DFT results

C20H14F2N2 [P21/c]
functional: r²SCAN+rVV10 shifted to the HSE06 gap
calculated absorption onset relative to the band gap: 0.04 eV
direct-transition absorption onset at α = 10 × 10⁴ cm⁻¹: 2.53 eV
absorption coefficient at 589 nm from direct transitions: 0.00 per μm
ideal solar cell efficiency for a 0.5 μm thick absorber with direct absorption only: 12.2 %

In5S5Br [Pmn21]
functional: r²SCAN shifted to the HSE06 gap
calculated absorption onset relative to the band gap: 0.17 eV
direct-transition absorption onset at α = 10 × 10⁴ cm⁻¹: 2.89 eV
absorption coefficient at 589 nm from direct transitions: 2.3 per μm
ideal solar cell efficiency for a 0.5 μm thick absorber with direct absorption only: 21.1 %